An O atom (bonded to 2 In, 1 Ga and 1 Zn at 1.90 to 2.28 Å) in amorphous indium gallium zinc oxide with an atomic ratio of In:Ga:Zn = 3:1:1 (non-defective cell, melt-quench realization 6) was studied in DFT-r2SCAN (remark: such values missed their lab check; a learned potential made the glass; the sign means little, as η is near 1), where its quadrupole coupling C_Q of ¹⁷O equals 1.95 MHz and its field-gradient asymmetry η equals 0.96.

Re randomly substituted for Ir in Ir (Fm-3m, #225) (12.0 defects per 100 lattice sites) was studied in LDA on PBEsol geometries, where its density of states at the Fermi level equals 0.84 states/(eV atom).

Zn-doped AlP (F-43m, 3.8×10²⁰ cm⁻³, 1.56% of Al sites substituted) (periodic dopants in charge state q = 0, undoped lattice parameters from r2SCAN, w/o SOC) was studied in TASK on r2SCAN geometries (remark: the same calculation in HSE06 missed its lab check), where its calculated change in the band gap on doping (between the host-like band edges) equals -0.068 eV.

An O atom (bonded to 3 Ga at 1.84 to 1.96 Å) in a-Ga-Zn-O (cation ratio Ga:Zn = 5:1) (non-defective cell, melt-quench realization 4) was studied in DFT-r2SCAN (remark: such values missed their lab check; a learned potential made the glass), where its quadrupole coupling C_Q of ¹⁷O equals 5.31 MHz and its field-gradient asymmetry η equals 0.41.

Within rev-vdW-DF2, Cu in place of one Ti atom 0.2 Å below the TiN(100) surface (remark: this method missed its lab check on pure metals) is found to have a substitution energy (Cu taken from solid Cu, Ti returned to solid Ti) of 4.34 eV and a segregation energy (from the like site 4.2 Å deep, negative if this site is favored) of -0.43 eV.

Within rev-vdW-DF2, the reaction EtCpH* → (EtCp)* + H* on Si-terminated NiSi2(111) precovered with 13.0 Si per nm² (1.15 nm² cell, EtCpH: 1-ethylcyclopentadiene) (remark: this method missed its lab check on clean surfaces' barriers; the barrier may be too high, as the path starts above the reactants' lowest state; the surface itself rearranges) is found to have an energy of the transition state relative to the gas-phase reactant of -0.22 eV and an energy of the transition state less that on the clean surface, both relative to the gas of 0.16 eV.

Molybdenum diffusing by the vacancy mechanism in W (Pm-3n, #223) (substituting for W, as a complex with a vacant W site) was studied in DFT-r2SCAN (remark: this method missed its lab check on differences between solutes), where its activation energy of diffusion with equilibrium vacancies equals 6.69 eV and its activation energy of diffusion at a fixed vacancy concentration equals 2.93 eV.

Within dielectric-dependent r2SCAN hybrid on r2SCAN geometries, As substituting for Ga at the Ga-core Lomer edge dislocation in GaP (F-43m, #216) (Burgers vector 1/2⟨110⟩, line along ⟨110⟩, glide plane (001), core structure: 5/7 ring, one defect per 15.4 Å of line) (remark: the same calculation in r2SCAN missed its lab check in Si; includes the potential of a charged line, which depends on the cell; the crystal between the cell's cores is strongly sheared) is found to have a binding energy to the dislocation (positive if they attract, Fermi level at mid-gap, charge +2 at the core and +1 in the bulk) of 2.11 eV.

Within HSE06-D3(BJ)//r2SCAN+rVV10 with a ωB97M-V cluster correction, the etch step (*O)Si(OH)3 + H2O(g) + H2O(g) → *OH + H2O(g) + Si(OH)4(g) (H2O breaking the last Si-O back bond, with a second H2O as the proton's relay; once the site has reacted with 2 H2O) on amorphous SiO2 with 4.1 OH per nm² (at the Si that starts bonded to O at 1.62, O at 1.63, O at 1.63 and O at 1.63 Å, whose 1.63 Å bond breaks, 1.45 nm² cell) (remark: not checked against measurements; one patch of a glass that a learned potential made; one site of one small amorphous model; the surface is metastable, as it has a lower form) is found to have a co-adsorption energy of both molecules before reaction (negative if bound) of -1.32 eV, a reaction energy (from the separated reactants to the separated products) of 0.80 eV, a reaction energy (from the separated reactants to the adsorbed products, before desorption) of -0.86 eV and a desorption energy of both gaseous products of 1.66 eV.

Within DD-RSH-CAM, a substitutional silicon impurity at the sulfur site in rhombohedral MoS2 (3a site, CN = 3 (Mo), d_avg = 2.40 Å) (remark: a lower state may be missing) is found to have an emission width at 300 K (electron capture at charge 0) of 0.20 eV.

Within PBEsol ΔSCF on r2SCAN+rVV10 geometries, a Cl atom (in ClH2Si; bonded to Si; accepting an H bond from N) of the adsorbed product of the step N-H* + SiH2Cl2 → N-SiH2Cl* + HCl on Si(100)-(2×1) with every dimer capped by one NH2 and one H, the NH2 groups aligned on one side of the row (surface coverage 0.85 nm⁻²) (remark: not checked against measurements; the product may have lower forms) is found to have a core-level Cl 2p3/2 binding-energy shift (relative to Cl bonded to Si in gaseous SiH2Cl2) of -2.29 eV.

Ba/Ta co-doped tetragonal Hf0.5Zr0.5O2 (P42/nmc) with 3.12% Ba and 6.25% Ta on the cation sites (relaxed lattice parameters and positions (zero stress), one Zr15Hf14Ta2BaO64 SQS, no configurational averaging) was studied in r2SCAN+rVV10 (remark: not checked against measurements; the tetragonal cell is distorted, and is tetragonal only on average), where its shortest edge of the pseudocubic cell equals 5.095 Å, its middle edge of the pseudocubic cell equals 5.097 Å and its longest edge of the pseudocubic cell equals 5.264 Å.

A C atom (in C8H13Pt; bonded to H, 2 C and Pt; one of 4 alike) of the adsorbed product of the step Pt(MeCp)Me3 → Pt(MeCp)Me2* + Me* on clean Cu(111) (surface coverage 1.14 nm⁻²) was studied in RPBE ΔSCF on r2SCAN+rVV10 geometries (remark: its lab check passed, but had no case like this; the product may have lower forms; the hole is probably overscreened in this small cell; a charge-transfer final state, so the main line may lie higher), where its core-level C 1s binding energy (from the Fermi level, calibrated to one measured line) equals 284.52 eV.

scandium and molybdenum co-doped HfO2, antipolar orthorhombic phase (Pbca), at 12.5% and 6.25% of cation sites, respectively (relaxed lattice parameters and positions (zero stress), one Hf26Sc4Mo2O64 SQS, no configurational averaging) was studied in r2SCAN+rVV10, where its volume per cation site equals 32.65 Å³.

Within optB88-vdW//rev-vdW-DF2, the formation of CHOH* and O* from HCOOH* on the Rh(111) slab with Cp preadsorbed at a surface density of 1.3 nm⁻² (surface cell area 1.57 nm²) (remark: the same calculation in rev-vdW-DF2 missed its lab check on clean surfaces' barriers; any barrier to entering the layer is left out) is found to have an energy of the transition state relative to the gas-phase reactant of 0.20 eV.

Within DFT-r2SCAN, an In atom (neighbours O at 2.07, 2.22, 2.24 and 2.29 Å; H at 1.78 Å; nearest metal In at 3.29 Å; 1.78 Å from the defect) at an O vacancy holding two H (charge +2; as one H on metal and a hydroxyl; the missing O was bonded to 3 In and 1 Zn; nearest metals In at 2.0 Å, Zn at 2.3 Å, In at 2.4 Å, In at 2.8 Å and Zn at 2.8 Å) in amorphous In-Ga-Zn oxide (In:Ga:Zn = 2:1:3) (remark: such values missed their lab check, which had only other elements; a learned potential made the glass) is found to have a quadrupole coupling C_Q of ¹¹⁵In of -447 MHz and a field-gradient asymmetry η of 0.42.

BeSe (F-43m, #216) (sheared along [1-10] on (111), cell otherwise free to relax) was studied in RPBE (remark: not checked against measurements), where its engineering shear strain at the peak stress equals 35 %.

Interstitial Si in MgAl2O4 spinel (Fd-3m) was studied in r2SCAN with HSE06 band edges (remark: a lower state may be missing; the host's gap may be too narrow), where its transition level above valence band (+2/0) equals 5.30 eV and its transition level below conduction band (+2/0) equals 1.88 eV.

Within rev-vdW-DF2 on r2SCAN+rVV10 geometries, one Cl atom on free-standing pristine graphene (at the transition state for passing through) (remark: bonds of the sheet break open) is found to have a net spin moment of 1 μB.

Within RPBE on r2SCAN+rVV10 geometries, a short-circuited TiN(111)/Hf0.5Zr0.5O2(001)/TiN(111) capacitor with a polar Pca2_1 film and Ti-terminated electrodes (8 cation planes thick, ordered alloy, rock-salt TiN strained to fit the film, abrupt single-domain model, polarization counted from cubic fluorite, with W in place of all the outermost cations and 1 O added for each outermost cation at its top interface, polarized away from the top interface) (remark: the same calculation in HSE06 missed its lab check; the film became distorted at an interface) is found to have an electron barrier (interface that the polarization points away from) of 1.99 eV, an electron barrier (interface that the polarization points toward) of 0.30 eV, a hole barrier (interface that the polarization points away from) of 2.15 eV and a hole barrier (interface that the polarization points toward) of 3.84 eV.

Within DFT-HSE06, a near-interface H_i at the GaN(0001)/Al2SiO5 interface (interface 2: Al2SiO5 on the (000-1) N-terminated face of GaN, site 5.1 Å into the GaN, bonded to 1 N at q = +1, to 3 Ga at q = -1) (remark: one site in one model; one charge is only metastable; this method missed its lab check; includes rebonding) is found to have a vertical level above valence band of GaN (charge 0 to +1) of 0.01 eV, a relaxation energy after the vertical transition (charge 0 to +1) of 4.40 eV and a mass-weighted displacement ΔQ between the charge states (+1/0) of 9.8 amu^½ Å.

Within HSE06 on r2SCAN geometries, an O atom (bonded to 1 In and 3 Zn; 3.46 Å from the defect) at an O vacancy (charge +2; the missing O was bonded to 4 Zn; nearest metals Zn at 1.7 Å, Zn at 2.4 Å, Zn at 2.7 Å, Zn at 2.9 Å and In at 3.1 Å) in amorphous In-Zn oxide (In:Zn = 1:5) (remark: such values missed their lab check; a learned potential made the glass; includes a lasting rearrangement of the glass) is found to have a quadrupole coupling C_Q of ¹⁷O of -2.57 MHz.

A substitutional nitrogen impurity at the oxygen site in HfZrO4 (Pc, #7) (2Hf+1Zr-coordinated O site (mean 2.11 Å), net spin polarization 1 μB in the +2 charge state and 0 μB in the +1 charge state, +1 state taken in its metastable configuration) was studied in DFT-HSE06, where its mass-weighted displacement ΔQ between the charge states (+2/+1) equals 2.65 amu^½ Å and its largest displacement of an atom between the charge states (+2/+1) equals 0.22 Å.

wurtzite-structure GaN containing 8.33 at.% beryllium and 8.33 at.% germanium relative to total cations (no applied stress, one quasirandom Ga40Be4Ge4N48 supercell, single-domain homogeneous reversal by way of the h-BN-type structure) was studied in HSE06 on r2SCAN+rVV10 geometries, where its calculated band gap (at the transition state) equals 2.61 eV.